With HSE06, we obtain for O-site P in Rb2CdSe2O6 in R-3m (substituted fraction x = 1/24) an a-axis length of 5.856 Å, a unit-cell parameter c of 20.25 Å, a mean nearest-neighbor distance d_NN of the dopant site of 2.229 Å and a per-atom volume change ΔV/V_0 of 3.926 %. Calculations on Sr2Pd in I4/mmm with r²SCAN yield an a-axis length of 3.794 Å and a unit-cell parameter c of 14.44 Å. Calculations on S-site Bi in chalcopyrite CuGaS2 (substituted fraction x = 1/16) with r²SCAN yield an a-axis length of 5.371 Å, a unit-cell parameter c of 10.64 Å, an average distance from the impurity site to the 4 nearest atoms of 2.612 Å and a per-atom volume change ΔV/V_0 of 3.238 %. With r²SCAN, we obtain for Te-site S in Sb3Te2Se2 in C2/m (doped with 8.33% sulfur) (remark: doubtful: the cells may differ in a second way, such as a distortion that only some of them made, so their differences needn't come from the stated change) an a-axis length of 14.46 Å, a b lattice parameter of 4.142 Å, a unit-cell parameter c of 7.458 Å, an average distance from the impurity site to the 4 nearest atoms of 2.922 Å and a per-atom volume change ΔV/V_0 of 0.634 %. Calculations on Si-site Rh in cubic CaSiO3 perovskite in Pm-3m (substituted fraction x = 1/8) with r²SCAN yield an a-axis length of 3.614 Å, an average distance from the impurity site to the 6 nearest atoms of 1.922 Å and a per-atom volume change ΔV/V_0 of 3.685 %. With r²SCAN, we obtain for Mg-site Cd in MgScPt in P31m (substituted fraction x = 1/9) an a-axis length of 7.105 Å, a unit-cell parameter c of 3.901 Å, an average distance from the impurity site to the 4 nearest atoms of 2.765 Å and a per-atom volume change ΔV/V_0 of 0.259 %. Calculations on Cl substituting for S (site 3 of 3) in La3TiAlS7 in P63 (1 in 14) with r²SCAN yield an a-axis length of 10.14 Å, a unit-cell parameter c of 6.252 Å, a mean nearest-neighbor distance d_NN of the dopant site of 2.328 Å and a per-atom volume change ΔV/V_0 of -0.291 %. Calculations on Li-site Mn in lithium niobite (LiNbO2) (doped with 5.56% manganese) with r²SCAN yield an a-axis length of 2.906 Å, a unit-cell parameter c of 10.51 Å, an average distance from the impurity site to the 6 nearest atoms of 2.135 Å and a per-atom volume change ΔV/V_0 of 0.842 %. Calculations on Ga-site Ge in Fe3Ga2 in R-3m (substituted fraction x = 1/14) with PBEsol yield an a-axis length of 4.035 Å, a unit-cell parameter c of 12.80 Å, an average distance from the impurity site to the 14 nearest atoms of 2.666 Å and a per-atom volume change ΔV/V_0 of -0.008 %. With r²SCAN, we obtain for Ti4Ir27Rh in Cmmm an a-axis length of 10.87 Å, a b lattice parameter of 10.88 Å and a unit-cell parameter c of 7.690 Å. With r²SCAN, we obtain for Sc3RhNi2 in P4/mmm an a-axis length of 3.163 Å, a unit-cell parameter c of 9.552 Å, a crystal density of 6.171 g/cm³, a mean distance to the closest neighbouring atom of 2.739 Å and a minimum atomic pair distance r_min of 2.732 Å. Calculations on Mg4Zn3 in P6/mmm with r²SCAN yield an a-axis length of 5.108 Å and a unit-cell parameter c of 5.693 Å. Calculations on Rh-site Pt (site 2 of 3) in Mg4FeRh5 in P4/mmm (doped with 5% platinum) with PBEsol yield an a-axis length of 3.055 Å, a unit-cell parameter c of 15.34 Å, an average distance from the impurity site to the 14 nearest atoms of 2.817 Å and a per-atom volume change ΔV/V_0 of 0.270 %. Calculations on Pt3NiCu4 in Amm2 with r²SCAN yield an a-axis length of 2.686 Å, a b lattice parameter of 7.333 Å and a unit-cell parameter c of 10.55 Å. With r²SCAN, we obtain for Fe substituting for V in VCo3 in Pm-3m (1 in 8) (remark: doubtful: the cells may be in different spin or electronic states, so their differences needn't come from the stated change) an a-axis length of 3.518 Å, an average distance from the impurity site to the 12 nearest atoms of 2.485 Å and a per-atom volume change ΔV/V_0 of 3.685 %. With r2SCAN+D3(BJ), we obtain for Se-site Bi (next to 2 Pt and 1 Sn) in SnPtSe4 in C2/m (substituted fraction x = 1/24) an a-axis length of 11.69 Å, a b lattice parameter of 3.809 Å, a unit-cell parameter c of 6.550 Å, an average distance from the impurity site to the 3 nearest atoms of 2.797 Å and a per-atom volume change ΔV/V_0 of 0.625 %.